Calculated properties

| crystal | symmetry | functional | average volume per atom [A^3/atom] |
|---|---|---|---|
| ZnCuAl4O8 | F-43m | r2SCAN | 9 |